{"formula": "(ClO2F)(ClOF3)", "sg": "Pnma", "xc": "diffusion Monte Carlo on cohesion (with LDA's fixed nodes, against r2SCAN+rVV10)", "change in cohesive energy on going from DFT to diffusion QMC [eV/atom]": -0.26}
{"formula": "LaPd2VO6", "sg": "P-1", "xc": "r2SCAN meta-GGA", "mass per unit volume [g/cm³]": 5.72, "E_compound − E_competing phases [meV/atom]": 80, "cohesive energy Ec [eV/atom]": 5.51}
{"formula": "Mn2Fe2GaGe", "sg": "P3m1", "case": "(11-20) surface", "xc": "r2SCAN meta-GGA", "γ_surf [J/m²]": 1.52}
{"formula": "trigonal Nb6Mn6Ge3SiBAs", "sg": "No. 143", "xc": "r2SCAN meta-GGA", "calculated electronic band gap [eV]": 0.00}
{"formula": "orthorhombic CoPdGe", "sg": "No. 63", "case": "no spin", "xc": "r2SCAN meta-GGA", "mass per unit volume [g/cm³]": 9.90, "cohesive energy Ec [eV/atom]": 4.29, "total density of states (TDOS) at EF [per eV per atom]": 1.03}
{"formula": "hexagonal Co2SbTe", "sg": "No. 187", "xc": "r2SCAN meta-GGA", "maximum local magnetic moment [μ_B]": 1.50, "saturation magnetisation μ_0M_s [T]": 0.43, "abs(P(EF)) [%]": 46, "energy by which FM order is favored over the best competing order [meV per magnetic atom]": 38}
{"formula": "orthorhombic CrFe3B3", "sg": "No. 62", "case": "u: 6.6, j: 0.76, double counting: fixed, bands: pbesol, kelvin: 600", "xc": "PBEsol+DMFT at 600 K with U = 6.6 eV, J = 0.76 eV and a fixed double counting", "percentage of magnetic-ion-derived states at the poorer edge of the DMFT gap Eg, reported as 0 if Eg is zero or set by a wide band [%]": 0.00}
{"formula": "La2Ga2AlN5", "sg": "Pnma", "case": "no spin", "xc": "r2SCAN meta-GGA", "formation enthalpy [eV/atom]": -1.12}